Calculated properties

Crystal	Space group	Case	Theory	Surface energy γ [J/m²]	measured
ZrZnAs2 (01-12)	P3m1	-	r²SCAN	0.64	-
Hf2ZrMoO (111)	P4/mmm	-	GGA-PBEsol	2.23	-
NdNiSb2 (201)	P4/nmm	spin-restricted	r²SCAN	0.85	-
ordered BeTe0.5Se0.5 (112)	P-4m2	-	r²SCAN+rVV10	0.58	-
Zr	R-3m	(01-15) surface	r²SCAN+D4	1.71	Zr (α (hcp), P63/mmc): mean surface energy 1.9 J/m²
Ge3Sb4Te3 (10-17)	R3m	-	r²SCAN+rVV10	0.49	-
BeAl2Ta2O9 (11-2)	Cc	-	r²SCAN	1.29	-
TiTaRe2	Fm-3m	(210) surface	r²SCAN	3.59	-